formula	space group	system	functional	remark	result
SrAs	#71	-	r²SCAN	-	lowest optical phonon at the zone centre (negative if imaginary) 81.17 cm⁻¹
GaScO₃	#54	-	PBEsol	-	electron effective mass 0.45 electron masses
Bi₂SrO₄	#166	+3% uniaxial strain along [11-20]	optB86b-vdW	-	computed smallest direct gap 2.570 eV
GaAgPt₂	#123	-	HSE06	-	volume 15.4 Å³ per atom
Ga₂Ru₃Ta	#123	-	r²SCAN	-	formation energy -0.49 eV per atom
Au₃CsS₂	#164	-	HSE06	-	computed smallest direct gap 3.414 eV
NaKCs₂OI₂	#71	+2.4% biaxial strain in the (001) plane, other dimensions held	r²SCAN	-	mean distance to the nearest neighbour 2.943 Å; shortest distance from O to its first shell of neighbours 2.480 Å; longest distance from O to its first shell of neighbours 2.480 Å
2H-WSe2	P63/mmc	+0.5% uniaxial strain along [11-20]	GFN1-xTB (tight binding)	-	energy relative to the unstrained cell 0.262 meV/atom; uniaxial stress, positive in tension 0.867 GPa
Sn₂VSe₄Te₂	#12	on the lattice of VPt2Se4Te2	r2SCAN+rVV10	without LO-TO splitting	highest zone-center phonon 265 cm⁻¹
AlCuSr₂	#160	-	r2SCAN+rVV10	-	formation energy -0.13 eV per atom
Si₅Se₇	#12	-	HSE06	doubtful: it relaxed to a cell whose proportions differ from the given one's by over 8%	computed band gap 0.00 eV
K₃TeO₃F₃	#146	-	r²SCAN	-	electron effective mass 0.75 electron masses